First-principles data

formula; symmetry; system; theory; longitudinal modulus, as AMSET was given it [GPa]
ordered Mg0.5Cd0.5Te2; R-3; temperature: 900, bands: hse06, carriers: electrons, doping: 19; strained cells' stresses (r²SCAN+rVV10); 74
TlAgCd2Te4; Pmn2_1; temperature: 300, bands: hse06, carriers: electrons, doping: 19; strained cells' stresses (r²SCAN+rVV10); 57
Ag2BeGeTe4; I-4; temperature: 900, bands: hse06, carriers: holes, doping: 19; strained cells' stresses (r²SCAN); 74
HgZnSn2P4; I-42m; temperature: 600, bands: hse06, carriers: holes, doping: 19; strained cells' stresses (r²SCAN+rVV10); 123
AgCuWTe4; I222; temperature: 600, bands: hse06, carriers: holes, doping: 19; strained cells' stresses (r²SCAN); 32
LiZrPdIn; F-43m; temperature: 600, bands: hse06, carriers: holes, doping: 19; strained cells' stresses (r²SCAN); 197
cubic BSb; -; temperature: 300, carriers: electrons, doping: 19; DFT (r2SCAN); 227
BaCeAs2; R-3m; temperature: 600, bands: hse06, carriers: holes, doping: 19; strained cells' stresses (r²SCAN+rVV10); 100
ZrSnTe3; Pnma; -; strained cells' stresses (r²SCAN+rVV10); 42
AgCuAl2Te4; I-42m; temperature: 600, bands: hse06, carriers: electrons, doping: 19; strained cells' stresses (r²SCAN); 81
HgAs2; P43212; temperature: 600, bands: hse06, carriers: electrons, doping: 19; strained cells' stresses (r²SCAN); 42
TlCu3S2; P21/c; -; strained cells' stresses (r²SCAN); 67
Cs2KSb; P6_3/mmc; temperature: 300, bands: hse06, carriers: holes, doping: 19; strained cells' stresses (r²SCAN+rVV10); 21
ordered Mg0.5Zn0.5Sb2; F222; temperature: 600, bands: hse06, carriers: holes, doping: 19; strained cells' stresses (r²SCAN+rVV10); 61
AgCuO2; I4_1/a; temperature: 600, bands: hse06, carriers: holes, doping: 19; strained cells' stresses (r²SCAN); 150
Cu4MgNb2Te8; C2; temperature: 600, bands: hse06, carriers: holes, doping: 19; strained cells' stresses (r²SCAN); 42
BaAgP; P6_3/mmc; temperature: 600, bands: hse06, carriers: holes, doping: 19; strained cells' stresses (r²SCAN+rVV10); 109
PbSn2GeTe4; Cm; temperature: 600, bands: hse06, carriers: holes, doping: 19; strained cells' stresses (r²SCAN+rVV10); 64
CuAgAsP3; P2_1/c; -; strained cells' stresses (r²SCAN+rVV10); 139
half-Heusler ZrPdPb; -; temperature: 900, bands: hse06, carriers: holes, doping: 19; strained cells' stresses (r²SCAN); 189
GaP; P4_2/mnm; temperature: 300, bands: hse06, carriers: holes, doping: 19; strained cells' stresses (r²SCAN); 134
AcAs; Fm-3m; temperature: 600, bands: hse06, carriers: electrons, doping: 19; strained cells' stresses (r²SCAN+rVV10); 122
KBaBiUO7; Imma; temperature: 900, bands: hse06, carriers: electrons, doping: 19; strained cells' stresses (r²SCAN); 168
MgCd2ZnSb4; Pc; temperature: 600, bands: hse06, carriers: electrons, doping: 19; strained cells' stresses (r²SCAN); 78